DFT results

C6F4I2 (P21/c), pressurized to 1.5 GPa | HSE06+D3 | theoretical VBM–CBM gap 4.04 eV
Lu6NiIn2 intermetallic (P-62m) | PET-OMat-S (machine-learned potential) | C44 32.02 GPa | Poisson's ratio (Voigt–Reuss–Hill average) 0.290 | polycrystalline longitudinal sound velocity 3.067 km s⁻¹ | transverse sound velocity v_t of the polycrystalline aggregate 1.668 km s⁻¹ | Debye temperature from elastic wave velocities 188.2 K
Pt2FeNi2Si2 (C2/m), spins up-up-down | r²SCAN | theoretical VBM–CBM gap 0.00 eV
BeZn2SeTe2 (P3m1) | r²SCAN | cell volume per atom 24.5 Å^3/atom
Nb3Ru4In intermetallic (R-3m) | PBEsol | DOS near E_F (about ±0.2 eV) 1.009 states/eV per atom | isotropic shear modulus μ (Hill approximation) 37.63 GPa | modulus of elasticity (Hill average) 107.1 GPa | C11 337.4 GPa | C12 195.1 GPa | C13 171.1 GPa
LuPd4 (I4/m) | BEEF-vdW | DOS near E_F (about ±0.2 eV) 0.438 states/eV per atom
MoCuCo intermetallic (P21/m) | MACE-MPA-0 (machine-learned potential) | ΔH_f 0.15 eV per atom
AuCu3-type UAl3, +1.5% [001] uniaxial strain | r²SCAN (remark: not the ground state) | DOS near E_F (about ±0.2 eV) 0.654 states/eV per atom | spin polarization P close to the Fermi level 39.02 % | largest on-site spin moment 2.237 μ_B | strain energy per atom 2.006 meV atom⁻¹ | tension-positive uniaxial stress 2.208 GPa
ZnGa2Po4 (Fmm2) | HSE06 | theoretical VBM–CBM gap 0.29 eV
FeCo2Rh intermetallic (I4/mmm) | RPA@PBEsol (remark: doubtful: it includes the strain energy of another functional's geometry) | ΔE relative to I-4m2 -12.14 meV atom⁻¹
AmO2 (Fm-3m) | HSE12 (remark: doubtful) | DOS near E_F (about ±0.2 eV) 0.403 states/eV per atom | spin polarization P close to the Fermi level 100 %
MgY2S3 (P-3m1) | TM | cell volume per atom 19.8 Å^3/atom
niobium tin platinum sulfide (NbSnPtS6) (P3m1), +1.12% [1-100]/[11-20] shear strain | MS-PBEl | DOS near E_F (about ±0.2 eV) 0.255 states/eV per atom
Nb5Mn3 intermetallic (P4/mmm) | r²SCAN (remark: doubtful: it includes the strain energy of another functional's geometry) | ΔH_f 0.05 eV per atom
lutetium scandium niobium oxide (Lu2ScNbO7) (Cm) | MACE-MPA-0 (machine-learned potential) | wavenumber of the lowest-lying optical phonon at the Brillouin zone centre (negative if imaginary) 82.51 cm⁻¹
CdSnSeTe (P63mc) | LC-ωPBE | theoretical VBM–CBM gap 4.58 eV